{"compound": "single Al atom adsorbed on the bcc W(110) surface in each periodic cell", "system": "114 Å² surface cell", "method": "r2SCAN + Boltzmann transport", "remark": "this method missed its lab check", "1 - p (0 for a specular surface)": 0.312, "dρ/d(1/t) per surface in the thick-film limit, averaged over transport directions [μΩ cm nm]": 4.53, "one surface's contribution to (ρ − ρ_0)d in a thick film with current along [001] [μΩ cm nm]": 5.76, "one surface's contribution to (ρ − ρ_0)d in a thick film with current along [1-10] [μΩ cm nm]": 3.31, "diffuse electron scattering cross section per defect [Å²]": 30.8, "increase in ρt over the clean surface, normalized to 1 defect per nm² [μΩ cm nm]": 4.48}
{"compound": "bare Si(100) in the p(2×2) buckled-dimer reconstruction", "system": "adsorbed atomic S, coverage 0.85 per nm²", "method": "r2SCAN on r2SCAN+rVV10 geometries", "change in vacuum level on adsorption (after minus before) [eV]": 0.05}
{"compound": "interstitial Cl in amorphous InGaZnO4 of low density (5.53 g/cm³)", "system": "at a site where it rests at charge -1 as a chloride ion, with Cl bonded to Zn at 2.27 Å, Zn at 2.49 Å, Fermi level at the conduction band minimum, against ½Cl2", "method": "DFT (r2SCAN)", "remark": "a learned potential made the glass; not checked against measurements; one site in one model", "defect formation energy, q = -1 [eV]": -1.59}
{"compound": "bare Cu(111)", "system": "reaction HfCp(OMe)3 → Hf(OMe)3* + C5H5* (HfCp(OMe)3 = (cyclopentadienyl)trimethoxohafnium), 0.88 nm² cell, gas at 10 Pa", "method": "transition-state theory on r2SCAN+rVV10", "remark": "this method missed its lab check on sticking probabilities; crowded by its periodic images; the product can fall back, so it assumes a further step that takes 1 s; with estimated vibrations", "log10(r_net / s⁻¹) per site at 150 °C, competing reactions neglected": 2.4, "log10(r_net / s⁻¹) per site at 250 °C, competing reactions neglected": -1.1, "log10(r_net / s⁻¹) per site at 350 °C, competing reactions neglected": -3.5, "log10(r_net / s⁻¹) per site at 450 °C, competing reactions neglected": -5.3}
{"compound": "one Re atom on free-standing pristine monolayer 1H-TaS2", "system": "at the transition state for passing through", "method": "rev-vdW-DF2", "structural deformation energy of the sheet [eV]": 5.09}
{"compound": "m-HfO2", "system": "W atom occupying a Hf lattice site, charge -2, spin 1, about C1 symmetry, nucleus: O with 3 Hf at 2.14 to 2.20 Å and 1 W at 2.36 Å, 2.36 Å from the atom with the most spin", "method": "DD-PBE0 on HSE06 geometries", "remark": "this charge is never the stable one", "¹⁷O hyperfine coupling (A_xx + A_yy + A_zz)/3 [MHz]": -7.75, "¹⁷O dipolar hyperfine coupling T (A∥ = a_iso + 2T) [MHz]": -1.50, "nuclear quadrupole coupling constant of ¹⁷O [MHz]": -0.67, "atomic spin population (Voronoi partitioning) [electrons]": 0.058}
{"compound": "free-standing 1T-ZrS2 monolayer with Hf at the Zr site", "method": "rev-vdW-DF2", "remark": "not checked against measurements", "formation energy when neutral (from hcp Hf and hcp Zr) [eV]": -0.01}
{"compound": "gas-phase electron-impact dissociative ionization e + IrS2 → IrS⁺ + S + 2e", "method": "r2SCAN-D4//ωB97X-D3(BJ)", "remark": "not checked against measurements", "reaction threshold energy from thermochemistry at 0 K [eV]": 13.28}
{"compound": "α-cristobalite SiO2(101) surface with 2.4 trimethylsiloxy groups/nm² and 2.4 OH/nm²", "system": "etch step (*O)Si(CH3)3 + HBr(g) → (*O)SiBr(CH3)2 + CH4(g) (HBr replacing CH3), 1.63 nm² cell", "method": "r2SCAN+rVV10", "difference in zero-point energy between the transition state and the adsorbed state (TS minus adsorbed) [eV]": 0.04, "change in zero-point energy from the separated reactants to the transition state [eV]": 0.09, "zero-point energy change upon adsorption prior to reaction [eV]": 0.05, "ΔE_ZPE for the reaction, from isolated reactants to isolated products [eV]": 0.07}
{"compound": "4H-SiC (P63mc) with Bi on 1.56% of the Si sites (7.6×10²⁰ cm⁻³)", "system": "periodic array of neutral dopants, site beside 4 C (quasi-cubic), at the undoped r2SCAN lattice, site symmetry 3m, no spin-orbit coupling", "method": "TASK on r2SCAN geometries", "remark": "not checked against measurements", "theoretical undoped band-gap energy E_g0 [eV]": 2.955}
{"compound": "p(2×2)-O/Ir(111) (0.25 ML, fcc hollow)", "system": "Si atom (in CH3Cl2Si; bonded to C and 2 Cl, and to O of the surface) of reacted SiMeCl3 (split into CH3Cl2Si (on Ir and O) and Cl (on Ir)), coverage 0.98 per nm²", "method": "r2SCAN ΔSCF on r2SCAN+rVV10 geometries", "remark": "its lab check passed, but had no case like this; other products may be lower", "Si 2p3/2 XPS peak position on a Fermi-referenced binding-energy scale calibrated with one measured line [eV]": 101.39}
{"compound": "Cl at the Σ13 (510)[001] symmetric tilt grain boundary in bcc Mo", "system": "one solute atom per 0.76 nm²", "method": "DFT (r2SCAN)", "remark": "not checked against measurements", "solute energy at the fracture surface, left in place after cleavage, relative to substitutional solution in bulk Mo (negative = segregates) [eV]": -6.00}